EtSH adsorbed on α-cristobalite SiO2(101) with 2.4 OSiMe3 and 2.4 OH per nm² (coverage 0.61 per nm², intact) was studied in RPA@PBEsol//r²SCAN+rVV10 (remark: not checked against measurements; one of several forms of this termination), where its E_ads (negative for stable adsorption) equals -0.35 eV.
Within r2SCAN, a stack of SiO2 on Si(001) under 1.5% biaxial tension (interface 2) (remark: one small model of the interface; the same calculation in HSE06 missed its lab check) is found to have a valence-band offset between Si and amorphous SiO2, positive when the Si VBM is higher of 3.68 eV and a CB offset for electrons in silicon at the barrier of amorphous SiO2, E_C(a-SiO2) − E_C(Si) of 2.18 eV.
An O atom (bonded to 1 In, 1 Ga and 1 Zn; 3.04 Å from the defect) at an O vacancy holding one H (charge +1; as H on metal; the missing O was bonded to 1 In and 3 Zn; nearest metals Zn at 1.8 Å, Zn at 2.0 Å, In at 2.2 Å, Zn at 2.6 Å and Ga at 3.3 Å) in amorphous-phase InGaZnO4 was studied in r2SCAN (remark: not checked against measurements; a learned potential made the glass; without the cell's charged background, about 0.2 eV higher per unit of positive charge; with the core hole its sign may differ), where its initial-state O 1s core-level binding energy shift relative to the O average in the defect-free film equals -0.05 eV and its O 1s binding energy shift in the initial-state approximation, relative to the same atom without the defect equals 0.22 eV.
Benzaldehyde adsorbed on non-crystalline HfO2 with 6.7 surface OH groups per square nanometer (1.19 nm² supercell, gas pressure 10 Pa) was studied in transition-state theory on rev-vdW-DF2//r²SCAN+rVV10 (remark: not checked against measurements; one patch of a glass that a learned potential made), where its log10 of the fractional coverage of physisorbed or chemisorbed intact molecules in equilibrium with the gas at 250 °C, not counting reactions equals -3.8.
The reaction Ru(chd)(CO)3 → C9H7O3Ru* + H* (by C-H scission; Ru(chd)(CO)3 = tricarbonyl(1,3-cyclohexadiene)ruthenium) at a full inhibitor layer of 3-hexyne (bound by hexyne → C6H9* + ½ H2; 3.2 per nm²), less one molecule per cell, on clean Ru(0001) surface (1.57 nm² supercell, gas pressure 10 Pa) was studied in transition-state theory on optB88-vdW//r²SCAN+rVV10 (remark: not checked against measurements; with estimated vibrations), where its log10 of the surface reaction rate constant relative to the adsorbed state, k in s⁻¹, T = 250 °C equals -2.3.
the cyclo-C(CH2CH2)CHCHCHCH adsorption structure on Mo(110) was studied in RPBE//rev-vdW-DF2 (remark: the same calculation in rev-vdW-DF2 missed its lab check), where its energy of formation from CH4(g) and H2(g) equals 7.35 eV.
Within optB88-vdW//rev-vdW-DF2, atomic I adsorbed on Si-terminated C54-TiSi2(111) (remark: the same calculation in rev-vdW-DF2 missed its lab check) is found to have an adsorption energy (negative values indicate binding) of -2.44 eV and an energy of formation from HI(g) and H2(g) of -1.36 eV.
Within RPBE//r²SCAN+rVV10, the reaction ZrI* + F* + HI(g) → ZrI2* + HF(g) at a top Zr atom (originally bonded to already come out onto the surface, 6.4 Å from its site, and has 6 F) on fluorinated monoclinic ZrO2(-111), with 18.0 F per nm² (in a rebuilt form of the surface, 1.33 nm² cell) (remark: not checked against measurements; a state may be metastable; the surface has many rebuilt forms, and lower ones may exist; the surface is metastable, as it has a lower form) is found to have a reaction energy for uptake of the ligand of 0.48 eV.
Within HSE06-D3(BJ)//r²SCAN+rVV10, the etch step (*Si)2(*SiH)SiH + HBr(g) → (*Si)2(*SiH)SiBr + H2(g) (HBr replacing H) on (2×1)-reconstructed Si(100) carrying one H on every dimer atom (surface area of 1.18 nm² per cell) (remark: r2SCAN+rVV10 missed its lab check on barriers) is found to have an activation energy from the adsorbed state of 1.14 eV, a saddle-point energy relative to the separated reactants of 0.89 eV, an activation energy of the reverse reaction, measured from the adsorbed products of 1.89 eV and an overall barrier including desorption (largest rise from any state to a later one) of 1.14 eV.
*SiFI → *SiF + *I on Mo3Si(110) (Si-terminated) was studied in RPBE//rev-vdW-DF2, where its reaction barrier measured from the adsorbed reactant equals 0.21 eV.
Within harmonic transition-state theory on optB88-vdW//rev-vdW-DF2, CH3C(CH3)C(CH3)CH3(a) → CH3C(CH2)C(CH3)CH3(a) + H(a) on the (110) face of CsCl-prototype RuSi terminated by both Ru and Si (remark: the same calculation in rev-vdW-DF2 missed its lab check on barriers) is found to have a log10 of the forward rate constant in s⁻¹ at 200 °C of 3.9, a log10 of the forward rate constant in s⁻¹ at 300 °C of 5.5, a log10 of the forward rate constant in s⁻¹ at 400 °C of 6.6, a lg(k_rev/s⁻¹) at 300 °C, site-normalised, unit coverages of 6.3 and a log10 of the reactive sticking coefficient at 300 °C of -7.0.
a two-atom system of uncharged H and Se in free space (lowest-energy electronic solution found, classical scattering integral over the repulsive part of the pair potential, Se impact on H at rest, energy as E_lab) was studied in scalar-relativistic r²SCAN (remark: not checked against measurements), where its nuclear contribution to the stopping cross section at 7934 eV equals 179 eV Å², its nuclear contribution to the stopping cross section at 23803 eV equals 233 eV Å², its nuclear contribution to the stopping cross section at 79344 eV equals 273 eV Å² and its nuclear contribution to the stopping cross section at 238033 eV equals 260 eV Å².